Computed values

CaPS3 (C2/m)
functional: r²SCAN+D3(BJ)
volume: 24 Å³ per atom

NbNaS6 (Cc, no. 9), neutral He in an interstitial position (He_i), 32-atom cell, μi = μi(pure element)
functional: PET-OMat-S (machine-learned potential)
defect formation energy: 0.2 eV

CoLaC2 (Cc, no. 9), (010) slab, 13.5 Å thin film
functional: DFT (r2SCAN)
ionization potential: 2.8 eV

AgZnGaSe3 (Cm), (010) surface, 8.0 Å film
functional: hybrid DFT (HSE06)
calculated band gap: 2.5 eV

NiZnAs (F-43m)
functional: r²SCAN+rVV10
density of states within about 0.4 eV of the Fermi level: 0.416 states/eV per atom

Mn2CoNi (C2/m)
functional: MACE-MPA-0 (machine-learned potential)
energy of formation: 0.0 eV per atom

AlCoTaLi (F-43m, no. 216)
functional: DFT (PBEsol)
elastic constant C44: 128.7 GPa
Poisson's ratio (Hill average): 0.226
longitudinal speed of sound in a polycrystal: 5.900 km/s
transverse speed of sound in a polycrystal: 3.509 km/s
elastic Debye temperature: 495.4 K

MnIn2TeO8 (Cmmm, no. 65), In-site Pb (Pb_In), sublattice concentration 1/4
functional: HISS
calculated gap between filled and empty levels: 1.094 eV
net spin moment of the cell: 7 μB
largest spin moment on one atom: 3.401 μB

Ca5SbP2 (I4/mcm, no. 140), neutral Ca self-interstitial (Ca_i), 32-atom cell, μi = μi(pure element)
functional: r²SCAN+D3(BJ)
remark: doubtful: it includes the strain energy of another functional's geometry
defect formation energy: 2.2 eV

Sn2PbK2Se4 (C2/m, no. 12), (010) slab, 8.3 Å thin film
functional: DFT (r2SCAN)
surface energy: 0.2 J/m²

CuLi4NBr2 (Immm, no. 71), (100) slab, 3.6 Å thin film
functional: HISS+SOC
ionization potential: 5.6 eV

Al8YCa3 (P3m1, no. 156), Ca-site Sc (Sc_Ca) (next to 12 Al and 4 Ca), sublattice concentration 1/9
functional: r²SCAN+D3(BJ)
substitution energy: -0.3 eV

Cu2HgSnTe4 (I-42m), Sb substituting for Sn, 1 in 4
functional: PBEsol+D3(BJ)
calculated gap between filled and empty levels: 0.000 eV

xenotime-type dysprosium orthoarsenate
functional: DFT (PBEsol)
density of states within about 0.4 eV of the Fermi level: 0.942 states/eV per atom
spin polarisation near the Fermi level: -100 %
largest spin moment on one atom: 4.864 μB

Ga6In2AsPSb6 (Imm2, no. 44)
functional: PET-OMAD-S (machine-learned potential)
shear modulus (Hill average): 25.54 GPa
Young's modulus (Hill average): 65.61 GPa
highest zone-centre vibration of the computed cell: 304.4 cm⁻¹
energy of mixing from InGa3PSb3 and InGa3AsSb3 in the Amm2 structure: 0.169 meV/atom
Poisson's ratio (Hill average): 0.284
Vickers hardness (empirical estimate): 3.857 GPa

HfNH (F-43m), (110) surface, 10.4 Å film
functional: hybrid DFT (HSE06)
surface energy: 1.5 J/m²

MgSr5 (P-62m, no. 189), (10-10) slab, 12.1 Å thin film
functional: TM
remark: doubtful: it includes the strain energy of another functional's geometry
surface energy: 0.5 J/m²

CuNi4Co3 (P4mm, no. 99), Co-site Rh (Rh_Co) (next to 8 Co and 4 Cu), 8.33% Rh doping
functional: DFT (PBEsol)
lattice constant a: 2.461 Å
lattice constant c: 14.04 Å
mean distance from the doped site to its 12 nearest neighbours: 2.502 Å
change in volume per atom: 1.223 %

WV2Si6 (C222, no. 21)
functional: SCAN
density of states within about 0.4 eV of the Fermi level: 0.394 states/eV per atom

Sn4TaTi (I4/mcm, no. 140)
functional: DFT (PBEsol)
density of states within about 0.4 eV of the Fermi level: 0.667 states/eV per atom

Ir2CoPt (P4mm)
functional: DFT (PBEsol)
density of states within about 0.2 eV of the Fermi level: 1.122 states/eV per atom
mean Fermi velocity: 3.809 10⁵ m/s
spin polarisation near the Fermi level: -16.61 %
shear modulus (Hill average): 173.6 GPa
Young's modulus (Hill average): 438.4 GPa
elastic constant C11: 595.1 GPa

TaTi5C4Si2 (P-3m1), W substituting for Ti (site 1 of 3), 1 in 20
functional: SevenNet-0 (machine-learned potential)
substitution energy: 1.0 eV

tetragonal dichromium boride
functional: hybrid DFT (HSE06)
density of states within about 0.4 eV of the Fermi level: 0.436 states/eV per atom

GaCrTaC (P-3m1, no. 164)
functional: r²SCAN+rVV10
density of states within about 0.2 eV of the Fermi level: 0.537 states/eV per atom

rock-salt strontium monoxide, Sr-site Ti (Ti_Sr), sublattice concentration 1/16
functional: DFT (PBEsol)
lattice constant a: 5.073 Å
mean distance from the doped site to its 6 nearest neighbours: 2.272 Å
change in volume per atom: -3.537 %

Co2LuGe2 (I4/mmm, no. 139)
functional: hybrid DFT (HSE06)
remark: doubtful: it includes the strain energy of another functional's geometry
energy of formation: -0.4 eV per atom

La2GeBr2 (C2/m, no. 12)
functional: rev-vdW-DF2
bulk modulus: 25 GPa

NbZrHf2N3 (R3m, no. 160), (11-20) slab, 7.9 Å thin film
functional: BEEF-vdW
remark: doubtful: it includes the strain energy of another functional's geometry
surface energy: 2.2 J/m²

SnAuSc, thin film exposing the (10-10) face, about 8 Å thick, orientation given in the ordered crystal's axes, with silver in place of the outermost gold
functional: DFT (LDA)
work function: 4.7 eV

Hg2Cd3Te5 (Cm, no. 8), Te-site Sb (Sb_Te) (site 2 of 5), sublattice concentration 1/15
functional: AM05
remark: doubtful: it includes the strain energy of another functional's geometry
substitution energy: 1.3 eV

InTlRb2O4 (P2/m, no. 10), neutral Rb vacancy (V_Rb) (site 2 of 2), 32-atom supercell
functional: r²SCAN-L
net spin moment of the cell: 1 μB
largest spin moment on one atom: 0.074 μB

Sc2Pt5Zn, (100) film, about 8 Å thick (on the ordered crystal's own axes), with Ir for the outermost Pt
functional: optB86b-vdW
work function: 4.3 eV